formula & symmetry & system & theory & remark & γ$_{surf}$ [J m⁻²] \\
\hline
AgIBr$_2$(100) surface & C2/m & 7.4 Å film & r2SCAN+D4 & - & 0.17 \\
GaLaSe$_2$(110) surface & Cmcm & 8.2 Å film & r2SCAN+rVV10 & doubtful: it includes the strain energy of another functional's geometry & 0.67 \\
Co$_2$MoTi$_3$(101) surface & P4/mmm & 5.7 Å film & DFT-HSE06 & doubtful: it includes the strain energy of another functional's geometry & 2.76 \\
Al$_4$Ni$_2$IrRu(11$\bar{2}$0) surface & R$\bar{3}$m & 4.1 Å film & DFT-r2SCAN & - & 2.03 \\
Al$_4$InP$_3$Sb$_2$(11$\bar{2}$0) surface & R3m & 8.2 Å film & DFT-HSE06 & - & 0.61 \\
HgTl$_2$SiTe$_4$(001) surface & I$\bar{4}$2m & 17.5 Å film & DFT-HSE06 & doubtful: it includes the strain energy of another functional's geometry & 0.56 \\
ZrPt4Pd & Cmcm & (010) surface, 17.8 Å film & r2SCAN+SOC & doubtful: it includes the strain energy of another functional's geometry & 2.34 \\
Ga$_2$V$_2$Nb(001) surface & C2/m & 4.8 Å film & vdW-DF-C09 & doubtful: it includes the strain energy of another functional's geometry & 2.81 \\
Ca2Y2Au3 & R-3m & (0001) surface, 16.3 Å film & DFT-r2SCAN & - & 0.91 \\
ZnRhRuTi(110) surface & P4mm & 8.6 Å film & rev-vdW-DF2 & doubtful: it includes the strain energy of another functional's geometry & 2.31 \\
Sr2GeO4 & Fddd & (010) surface, 13.0 Å film & HISS & doubtful: it includes the strain energy of another functional's geometry & 1.02 \\
Bi$_2$InPd$_6$(10$\bar{1}$0) surface & P$\bar{6}$2m & 13.0 Å film & DFT-HSE06 & doubtful: it includes the strain energy of another functional's geometry & 0.97 \\
TiIrCuAl & F-43m & (110) surface, 6.4 Å film & PET-OMAD-S (machine-learned potential) & - & 1.84 \\
fluorite-type PtSn2 & Fm-3m & (110) surface, 11.4 Å film & vdW-DF3-opt1 & doubtful: it includes the strain energy of another functional's geometry & 0.78 \\
LiNaO$_2$(11$\bar{2}$0) surface & P6$_3$/mmc & 4.9 Å film & DFT-HSE06 & - & 0.77 \\
InCdAsS(11$\bar{2}$0) surface & R3m & 8.5 Å film & HISS & doubtful: it includes the strain energy of another functional's geometry & 0.50 \\
Zn$_2$HgMgTe$_4$(11$\bar{2}$0) surface & P3m1 & 8.8 Å film & PET-OMat-S+D3(BJ) (machine-learned potential) & - & 0.34 \\
RhRuBaP$_2$(100) surface & I$\bar{4}$m2 & 5.9 Å film & DFT-HSE06 & doubtful: it includes the strain energy of another functional's geometry & 1.47 \\
SrSb$_2$(010) surface & P2$_1$/m & 13.0 Å film & DFT-r2SCAN & - & 0.55 \\
La$_2$Sb(101) surface & P4/nmm & 4.1 Å film & DFT-PBEsol & - & 0.99 \\
SnInSb(11$\bar{2}$0) surface & P3m1 & 4.3 Å film & DFT-r2SCAN & - & 0.37 \\
TiRh2 & Pnma & (010) surface, 8.2 Å film & DFT-PBEsol & - & 2.49 \\
SrRhZnIn & R3m & (11-20) surface, 4.4 Å film & HSEsol & doubtful: it includes the strain energy of another functional's geometry & 0.84 \\
Cu$_2$Rh$_5$Mn(100) surface & I4/mmm & 7.5 Å film & PET-OMat-S (machine-learned potential) & - & 2.11 \\